compound  space group  functional  remark  average electron effective mass [m_e]
K4Rb2Au4BrCl  I-4m2  mBEEF  -  0.40
AgLaTe2  P212121, #19  DFT-PBEsol  -  0.56
Ga2GeSe  I-42d, #122  r2SCAN+D3(BJ)  -  0.06
AuCa2O2Br  R-3m, #166  DFT-r2SCAN  -  0.58
WSnSrO6  P312, #149  DFT-PBEsol  -  0.66
TlGeSbBr6  P312, #149  DFT-PBEsol  doubtful  0.38
CdZnGeSe4  I-4, #82  EV93  -  0.24
TiHfAl4O10  Amm2, #38  DFT-PBEsol  doubtful  3.94
InAgMg2Se4  I-42m, #121  DFT-r2SCAN  -  0.17
PbSi5C6  P-4m2, #115  DFT-PBEsol  doubtful: two programs disagree under PBEsol  0.33
Cd2Li2PAs  R3m, #160  DFT-r2SCAN  -  0.07
PtK2F4  P4/mmm, #123  MS2  doubtful  2.01